Simulation summary

When the (0 0 1) facet of strontianite (SrCO$_3$) [Pnma] (film 16.8 angstroms in thickness) is calculated with PBEsol, the valence band maximum below the vacuum level is 4.5 eV.
We ran MS2 on Zn substituting for Al (next to 8 Al, 3 Mo and 1 Ti) in TiMoAl6 [C2/m] (1 in 18) and found that its density of states within about 0.4 eV of the Fermi energy is 0.281 states/eV per atom.
When a film with its surfaces parallel to the (100) planes of Ni$_2$Ag$_3$ (t ≈ 8 Å, outermost Ag atoms replaced with Au) is calculated with PBE (remark: doubtful), the density of states within about 0.2 eV of the Fermi energy is 0.925 states/eV per atom and the spin polarization near the Fermi level is -42.16 %.
When HfSnO$_4$ [Pnc2] is calculated with r2SCAN, the computed band gap is 3.8 eV.
We ran PBEsol on the (010) surface of TiSi [Cmmm] (4.1 Å film) and found that its computed band gap is 0.0 eV. Experimentally, bulk TiSi (Pnma) has a band gap of 0 eV (metallic, no gap).
When a neutral Mo vacancy in MoWTe4 [P-1] (24-atom cell) is calculated with optB88-vdW, the computed HOMO-LUMO gap is 0.080 eV.
When Zr$_4$VC$_5$ [R$\bar{3}$m] is calculated with PBEsol, the length of lattice vector a is 3.237 Å and the cell length c is 39.38 Å.
When the LiOsO$_3$(11$\bar{2}$0) surface [R$\bar{3}$c] (film 7.6 angstroms in thickness) is calculated with PBE, the electron work function is 5.3 eV.
When substitutional Zn on the Si site (Zn$_\text{Si}$) (next to 4 Ge, 4 Mo, 1 Si and 1 W) in ordered W$_{0.5}$Mo$_{0.5}$Ge$_{0.5}$Si$_{1.5}$ [P4mm] (+2% equibiaxial strain parallel to (001), Zn doping level 16.7%) is calculated with LDA, the length of lattice vector a is 3.277 Å, the cell length c is 7.938 Å, the average bond length at the dopant site (10 nearest neighbors) is 2.677 Å and the volume change per atom is 1.453 %.
When neutral Cu in an interstitial position (Cu$_\text{i}$) in scheelite-type AgReO$_4$ (24-atom host supercell, chemical potentials taken from the elemental phases) is calculated with LAK (remark: doubtful: it includes the strain energy of another functional's geometry), the E$_f$ is 2.0 eV.
We ran PBE0@PBE on an atomically thin sheet of AgSbBr$_4$ [P2/m] (thickness of 3 layers) and found that its CBM depth below vacuum is 4.1 eV.
We ran r2SCAN on NiAg$_2$Cu$_3$ [C2/m] and found that its density of states within about 0.2 eV of the Fermi energy is 0.418 states/eV per atom.